First-principles data

AgCuHgSnTe4 [I-4], temperature: 300, doping: 20 by a constant relaxation time in r²SCAN with spin-orbit coupling -> Seebeck coefficient at room temperature and an electron concentration of 10²⁰ cm⁻³ in the constant relaxation time approximation -44 μV K⁻¹, CRTA Seebeck coefficient α at a p-type carrier density of 10²⁰ cm⁻³ and 300 K 29 μV K⁻¹
Hf3TiO8 [I-42m], (100) surface by DFT-r2SCAN -> surface energy per unit area 1.57 J m-2
BaNb3O8 [Amm2, No. 38] by DFT-r2SCAN -> energy width ΔE of the transparent range above the lowest plasmon resonance 1.94 eV, hyperbolic bandwidth 0.02 eV, C* 12, L* 37, CIELAB a* -1, yellowness (b*) -12
In3AsSe [R3m, No. 160] by DFT-r2SCAN -> net magnetization 0.00 μB/atom
Ca3YAlGeTe2O14 [C2/m, No. 12] by DFT-HSE06 -> formation energy -2.31 eV atom⁻¹
LiNi2P2 [I4/mmm, No. 139] by DFT-PBEsol -> bulk modulus B 135 GPa
ordered ScSe0.5S0.5 [R3m, No. 160] by Boltzmann transport at a constant relaxation time (r²SCAN's bands fitted to HSE06's, with spin-orbit coupling) -> thermopower of the undoped material at room temperature -45 μV K⁻¹, conductivity effective mass at an electron concentration of 10²⁰ cm⁻³ and 300 K 0.28 mₑ, Seebeck coefficient at room temperature and an electron concentration of 10²⁰ cm⁻³ in the constant relaxation time approximation -50 μV K⁻¹, p-type conductivity mass at room temperature and a doping level of 10²⁰ cm⁻³ 0.43 mₑ, CRTA Seebeck coefficient α at a p-type carrier density of 10²⁰ cm⁻³ and 300 K -28 μV K⁻¹, N_v*K* for electrons (n = 10²⁰ cm⁻³, T = 300 K) 7.5
Rh3Bi2S2 [R-3m, No. 166] by DFT-r2SCAN (remark: the magnetic order is undecided) -> net magnetization 0.00 μB/atom
La3AlTe6 [Cmc21, No. 36], temperature: 300 by derived from AMSET without the carriers' screening of phonons (r²SCAN's bands fitted to HSE06's, with spin-orbit coupling), and from the phonons' Boltzmann equation (r²SCAN) -> figure of merit zT at 900 K and optimal hole doping, with κ_l scaled from its 300 K value 0.5
Li2Ti4O9 [P-3c1] by DFT-HSE06 -> formation energy -2.94 eV atom⁻¹
Dy2Ni2PbSb [P-4m2, No. 115], (113) slab, no spin by DFT-r2SCAN -> surface energy per unit area 1.31 J m-2
Nb6IrSi [Pm-3] by DFT-r2SCAN -> G 96 GPa, Young's modulus 249 GPa
PbMg4GeV2O12 [I-42d, No. 122], temperature: 300 by Boltzmann equation in PET-MAD, on a structure that the potential relaxed and DFT didn't -> Tr(κ_L)/3 at room temperature (BTE, ML interatomic potential) 1.82 W/m-K, BTE-calculated κ_latt in the direction of easiest heat flow at room temperature (ML interatomic potential) 1.95 W/m-K, lattice contribution to the thermal conductivity at room temperature, minimized over direction (Boltzmann equation, ML interatomic potential) 1.54 W/m-K, κ_ph anisotropy ratio (max/min, 300 K, MLFF + BTE) 1.27, isotopically pure mean κ_L at room temperature (MLIP, BTE) 1.82 W/m-K, mode-averaged relative phonon linewidth ⟨Γ/ω⟩ (MLFF + BTE, 300 K) 3.55 %
NaMgPdAgSb2 [R3m] by r²SCAN+rVV10, from the optical spectrum -> ω_p,intra 5.24 eV
LiMg2InSb4 [Pc, No. 7] by r²SCANh -> formation energy -0.36 eV atom⁻¹
In2MoS2 [P63/mmc, No. 194] by r²SCAN, from the Fermi surface -> mean plasma frequency 6.60 eV
TaSbO5 [Cc, No. 9], temperature: 300 by Boltzmann equation in PET-MAD, on a structure that the potential relaxed and DFT didn't -> Tr(κ_L)/3 at room temperature (BTE, ML interatomic potential) 13.54 W/m-K, BTE-calculated κ_latt in the direction of easiest heat flow at room temperature (ML interatomic potential) 17.29 W/m-K, lattice contribution to the thermal conductivity at room temperature, minimized over direction (Boltzmann equation, ML interatomic potential) 10.29 W/m-K, κ_ph anisotropy ratio (max/min, 300 K, MLFF + BTE) 1.68, isotopically pure mean κ_L at room temperature (MLIP, BTE) 13.56 W/m-K, mode-averaged relative phonon linewidth ⟨Γ/ω⟩ (MLFF + BTE, 300 K) 1.20 %
LiMgB4 [P6/mmm] by DFT-r2SCAN -> cell volume per atom 9.3 Å^3/atom
ordered Zr0.5Ti0.5O2 [P2/c, No. 13] by Meep, on r²SCAN with the gap of HSE06 -> wire-grid PER at 193 nm 40.6 dB, wire-grid transmittance T at λ = 193 nm 19 %
Na3Ba2NbP4 [Cmc21, No. 36] by DFT-HSE06 -> calculated minimum direct energy gap 1.90 eV, density 3.27 g/cm^3
PaOs2 [P63/mmc, No. 194] by DFT-r2SCAN -> current spin polarization (I_maj − I_min)/(I_maj + I_min) 0.00 %, lowest intraband plasma frequency over all polarization directions 2.35 eV, free-carrier plasma frequency along the direction where it is highest 2.90 eV, product of bulk resistivity and electron mean free path 15.3 10⁻¹⁶ Ω m², (ρλ)_min (best transport axis) 12.3 10⁻¹⁶ Ω m², resistivity–mean free path product along the least favorable axis 17.4 10⁻¹⁶ Ω m²
BaPd4Sb4 [Cmcm, No. 63], (112) slab by DFT-r2SCAN -> surface energy per unit area 0.48 J m-2
ZnPt3O6 [Cmmm, No. 65] by DFT-r2SCAN -> G 68 GPa, Young's modulus 186 GPa
Be2NiSiSe4 [I-4, No. 82] by DFT-r2SCAN -> density 4.77 g/cm^3, energy relative to the most stable decomposition products 247 meV/atom, crystal binding energy relative to isolated atoms 3.84 eV atom⁻¹
NdPdSn [P-62m, No. 189] by DFT-r2SCAN -> G 45 GPa, Young's modulus 117 GPa
Na2GeBrCl3 [Cm] by r²SCAN+rVV10 -> G 11 GPa, Young's modulus 27 GPa
MgCrV(PO4)2F2 [P-1, No. 2] by DFT-HSE06 -> thermal-conductivity-weighted median phonon mean free path at room temperature from HSE06 BTE calculations 24.1 nm, relative contribution of four-phonon processes to the scattering of heat-carrying modes at room temperature, from the Boltzmann transport equation with HSE06 12.4 %
Ga3B17N18 [Amm2, No. 38] by DFT-HSE06 -> net magnetization 0.00 μB/atom
Ta2O3Cl3 [Amm2, No. 38] by DFT-HSE06 -> cell volume per atom 27.8 Å^3/atom
BaSrSi [Pnma] by DFT-r2SCAN -> formation energy -0.47 eV atom⁻¹
Zr4Al2C5 [P-3m1, No. 164], spin-orbit: if heavy by DFT-r2SCAN -> electrical resistivity due to phonon scattering at room temperature in the direction of highest conductivity (r²SCAN plus any spin-orbit coupling correction) 57.83 micro-ohm cm, resistivity along the most resistive direction divided by that along the least resistive (r²SCAN, any spin-orbit correction included) 3.32, r2SCAN Ziman electron-phonon resistivity at 77 K, SOC-corrected where applicable 7.67 micro-ohm cm, phonon-limited (1/ρ)(dρ/dT) at room temperature 0.432 % per K, Drude momentum relaxation time of electrons at room temperature in r2SCAN, with any spin-orbit coupling correction included 5.4 fs, plasma frequency (r2SCAN, with any SOC correction) 3.48 eV
TaGeAs [P4/nmm, No. 129] by DFT-r2SCAN -> cell volume per atom 16.9 Å^3/atom